HSE12s run on BaMgGe (P213), (110) surface, 15.3 Å film finished: electron affinity (EA) = 2.10 eV
r2SCAN+rVV10 run on SrCa2N2 (P-3m1), (11-20) surface, 7.9 Å film finished: electron affinity (EA) = 2.01 eV
HSE06 run on RbLiCl2 (P4/nmm), (100) surface, 7.1 Å film finished: electron affinity (EA) = 1.29 eV
HSE12s run on S4SnZr (Pmn21), sheet, N = 2 layers finished: electron affinity (EA) = 6.18 eV
r2SCAN run on monoclinic HfO2 (P21/c), (100) surface, 15.1 Å film finished: electron affinity (EA) = 3.28 eV; vs measured: HfO2 (phase not stated): electron affinity = 2.5 eV
HISS run on Mn2ZrWO8 (Cmmm), (010) surface, 10.5 Å film (remark: not the ground state) finished: electron affinity (EA) = 5.23 eV
HSE06+D3 run on Ga2Mg2S2Se3 (P-3m1), sheet, N = 2 layers finished: electron affinity (EA) = 3.67 eV
GAM run on CoGeO3 (cobalt metagermanate) (C2/c), (001) surface plane, 4.9 Å thick film finished: electron affinity (EA) = 4.96 eV
r2SCAN run on CsAsF4 (cesium tetrafluoroarsenite) (C2), (100) surface plane, 19.0 Å thick film finished: electron affinity (EA) = 1.87 eV
rev-vdW-DF2 run on CaClSTl (R3m), sheet, 1L nanosheet (remark: doubtful) finished: electron affinity (EA) = 4.32 eV
r2SCAN run on AtCoO6Pb (11-20) (P312), 5.2 Å thick film finished: electron affinity (EA) = 5.50 eV
N12-SX run on 2H-copper aluminum dioxide (10-10) (P63/mmc), 4.9 Å thick film finished: electron affinity (EA) = 2.32 eV
HSEsol run on SrAuP (P213), (110) surface, 9.3 Å film finished: electron affinity (EA) = 1.74 eV
r2SCAN run on BeHg3Te4 (100) (I-42m), 15.7 Å thick film (remark: doubtful: the cells may differ in a second way, such as a distortion that only some of them made, so their differences needn't come from the stated change) finished: electron affinity (EA) = 4.22 eV
r2SCAN run on PbO (plumbous oxide) (P212121), (100) surface plane, 7.9 Å thick film finished: electron affinity (EA) = 2.75 eV
LDA+U run on MnS2O6F2 (manganese(II) fluorosulfate) (P-3), sheet, N = 2 layers finished: electron affinity (EA) = 2.54 eV